Calculated properties

According to harmonic transition-state theory on optB88-vdW//rev-vdW-DF2, the surface step Al(C2H5)2I* → Al(C2H5)I* + C2H5* on Al-terminated ZrAl3(110) with the D0₂₃ structure (remark: the same calculation in rev-vdW-DF2 missed its lab check on barriers; no saddle, as the path falls straight to the products; a reactant or product has no intact minimum; further bonds break past the saddle) has a log10 of the reverse rate constant in s⁻¹ at 300 °C, per site at unit coverages of 10.7.
According to rev-vdW-DF2, Co_5/α-cristobalite SiO2(101) with 4.9 single Si–OH groups per nm² (lowest form found, unreacted with the surface) (remark: the same calculation in r2SCAN+rVV10 missed its lab check; may include a change of the surface itself; rests on an intact structure that is metastable against reacting with the surface) has an energy cost of splitting off one atom as an isolated adatom of 2.63 eV.
According to HSE06 at r²SCAN's lattice, substitutional Na on the In site (Na_{In}) in cubic indium oxide (charge 0, C2 symmetry) has an average Na–O bond length over 6 bonds to the defect Na of 2.261 Å and an O–O bond length at the defect of 1.472 Å.
According to ωB97M-V/C-PCM//B3LYP-D4, the aqueous oxidation of the Ge-Si bond of Ge(SiH3)2(OH)-SiH3 (a cluster model of SiGe) by H2O2 with HCl (3 further explicit waters, etchant at 1 mol/L, its parts already together, an alternative to the lowest path found, multistep oxidation) (remark: this method missed its lab check; ωB97M-V's barriers for Ge and SiGe are far above those from measured etch rates) has a Gibbs free energy barrier at 25 °C (largest rise from the reactants or any preceding minimum) of 88.1 kJ mol⁻¹.
At the rev-vdW-DF2//r²SCAN+rVV10 level, a neutral In atom on Si's site in clean Si(001)-(2×1) under −3.0% biaxial strain (2.22 nm² cell) (remark: r2SCAN+rVV10 missed its lab check; includes a rearrangement of the surface; may include the trapping of the dopant's carrier) shows an E_seg(9→4), site below a dimer row, negative = favourable of -0.27 eV.
At the r²SCAN on HSE06 geometries level, the Hf–Hf complex (Hf_{Al}–Hf_{Al}) in theta-alumina (charge +1, spin 1/2, on the Al site with 6 O at a mean 1.93 Å and the Al site with 6 O at a mean 1.93 Å, about Cs symmetry, nucleus: Al with 4 O at 1.74 to 1.78 Å, 3.28 Å from the atom with the most spin, mean of 2 alike) (remark: the sign means little, as η is near 1) shows an e²qQ/h of ²⁷Al of 7.99 MHz.
According to r²SCAN+rVV10, the reaction Zn-O + H2 → Zn-H + H-O of one molecule with one Zn-O bond in amorphous-phase ZnSnO3 (at one 2.07 Å bond picked as typical, with the attacked Zn bonded to 4 O, and the leaving O to 3 Zn and 1 Sn at angles of 80°, 109° and 125° to the bond, with the molecule beside it, before it reacts) (remark: a learned potential made the glass; other bonds change too) has an internuclear distance r between the attacked zinc and the leaving oxygen of 2.01 Å, a Zn–H attack distance (target atom to the attacking atom of the molecule) of 2.72 Å, a distance between the molecule's attacking and transferred hydrogen atoms of 0.79 Å and a leaving O–transferred H separation of 4.11 Å.
At the r2SCAN level, Ca-doped GaSb (F-43m, 5.5×10²⁰ cm⁻³, 3.12% of Ga sites substituted) (periodic array of neutral dopants, at the undoped r2SCAN+rVV10 lattice, site symmetry 3m, no spin-orbit coupling) (remark: the same calculation in HSE06 missed its lab check; another form is close in energy, and other methods may prefer it) shows a computed hole-induced band gap change in the pristine host (jellium model, equal carrier density) of 0.001 eV, an optical bandgap increase of the undoped host with as many holes in a homogeneous neutralizing background of 0.487 eV, a hole optical effective mass (undoped host, same hole concentration, jellium background) of 0.321 m_0 and an unscreened plasma energy of the pristine host with as many holes and a uniform compensating background charge of 1.54 eV.
According to r²SCAN+rVV10, a neutral N atom on As's site in GaAs(110) surface without adsorbates (1.35 nm² cell) has a net atomic charge of N from Bader analysis, top layer of -1.53 e, a net Bader charge on the N atom in the second atomic layer of -1.53 e, a Bader charge of N in the second subsurface layer of -1.51 e, a Bader atomic charge of N in the fourth atomic layer from the surface of -1.51 e and a Bader charge of N in the sixth atomic layer of -1.51 e.
At the PBEsol on HSE06 geometries level, substitutional Co on the Hf site (Co_{Hf}) in HfSiO4 (hafnium silicate) (I4_1/amd) (charge +1, spin 3, about C1 symmetry, nucleus: Hf with 8 O at 2.07 to 2.28 Å, 3.87 Å from the atom with the most spin) (remark: hardly checked against measurements for such a metal; a lower, rearranged state exists; the ground state is unsure; the isotropic part lacks core polarization) shows a Hf-177 isotropic HFCC of -2.27 MHz and an axial part (A∥ − A_iso)/2 of the ¹⁷⁷Hf hyperfine tensor of -0.09 MHz.
At the transition-state theory on r²SCAN+rVV10 level, the reaction C2H4(g) → C2H4* (addition to dangling bonds; one C atom bonds to each site) at two top atoms that face each other across a trough (bare Si and bare Si) on H/Si(110) surface, H-covered everywhere but the reaction site (1.25 nm² cell) (remark: this method missed its lab check on barriers; the saddle may be that of another motion) shows a log10 of the number of barrier crossings per second per free site from the gas at 1 Torr, 400 °C of 4.7, a log10 of the number of barrier crossings per second per free site from the gas at 1 Torr, 600 °C of 4.2, a log10 of the number of barrier crossings per second per free site from the gas at 1 Torr, 800 °C of 3.9, a log10 of the number of barrier crossings per second per free site from the gas at 1 Torr, 1000 °C of 3.8, a log10(k/s⁻¹) from the adsorbed state at 400 °C of 9.4 and a log10(k/s⁻¹) from the adsorbed state at 600 °C of 10.0.
According to LDA, polar Pca2₁ HfO2 with anion-site N at 3.12% and charge-compensating O vacancies at 1.56% of the O sites (clamped to the polar phase's (001) plane at -2% biaxial strain, in its own lowest orientation, Hf32O61N2 cell) (remark: not checked against measurements) has a shortest pseudocubic lattice parameter of 4.880 Å, an intermediate pseudocubic lattice parameter of 5.075 Å and a long-axis lattice parameter of the pseudocubic cell of 5.202 Å.
According to PBEsol ΔSCF on r²SCAN+rVV10 geometries, a surface Cu atom (bonded to 7 Cu, and to Si of the adsorbate; level with the adsorbate-free surface's top heavy atom) beside the adsorbed product of the step SiH4 → SiH3* + H* on clean Cu(110) (coverage 0.93 per nm²) (remark: its lab check passed, but had no case like this; the product may have lower forms) has a binding energy of the Cu 2p3/2 photoemission line (zero at the Fermi level, calibrated using one measured line) of 932.58 eV and a binding energy offset of the copper 2p3/2 photoemission peak from the substrate's own peak of -0.23 eV.
According to harmonic transition-state theory on RPBE//rev-vdW-DF2, the reaction Si2Cl6* → 2 SiCl3* on Si-terminated CoSi2(111) precovered with 5.4 CH2CHCH2 per nm² (1.12 nm² cell) (remark: the surface itself rearranges; no saddle, and the path may rise further; may be too fast, as any rise to the separated fragments isn't counted; the reactant is unbound in this method, so this means little) has a log10 kf(200 °C) in s⁻¹ of -12.3, a log10 kf(300 °C) in s⁻¹ of -7.6 and a log10 kf(400 °C) in s⁻¹ of -4.3.
According to DLPNO-CCSD(T)/CBS//B3LYP-D4 plus ωB97M-V/SMD solvation, the cleavage of the Si–O bond by aqueous OH⁻ in the Si(OSiH3)F2-OSiH3 cluster model of SiO2 (no further explicit waters, etchant at 1 mol/L, associative path) (remark: this method missed its lab check; with so few waters the separated reactants lie too high, so the etchant seems too reactive) has a G_rel of the reactant complex (RC) at 25 °C, with the infinitely separated reactants set to zero of 20.1 kJ mol⁻¹, a relative Gibbs energy of TS1 (Si-O formation, 25 °C, separated reactants taken as zero) of 42.8 kJ mol⁻¹, a free energy of the adduct intermediate relative to the isolated reactants at 25 °C of -101.5 kJ mol⁻¹, a ΔG‡ of the second TS (Si–O scission with H transfer, 25 °C) measured from the separated reactants of -31.6 kJ mol⁻¹ and a product-complex free energy at 25 °C, referenced to the free reactants of -68.6 kJ mol⁻¹.
According to ωB97M-V/SMD//B3LYP-D4, F⁻ attack on a Si(GeH3)3-OH cluster representing SiGe with Si–O bond rupture in aqueous medium (3 further explicit waters, etchant at 1 mol/L, associative path) (remark: this method missed its lab check) has a gas-phase electronic energy component of the Gibbs free energy of activation at 25 °C of -55.5 kJ mol⁻¹, an implicit solvation term in ΔG‡ (25 °C) of 79.1 kJ mol⁻¹, a ZPE correction to the activation free energy at 25 °C of 0.0 kJ mol⁻¹, a thermal correction to ΔH‡ at 25 °C (ZPE not included) of -4.2 kJ mol⁻¹ and a −TΔS‡ at 25 °C of 66.3 kJ mol⁻¹.